Simulation summary

Nb<sub>2</sub>WVO<sub>8</sub> in Cmm2, under biaxial strain of -4.5% in the (001) plane, other dimensions fixed by r2SCAN (remark: doubtful) → energy relative to the unstrained cell 96.06 meV/atom